[HSE] Bi3 Sb1 Te6, isolated sheet: computed Eg = 1.29 eV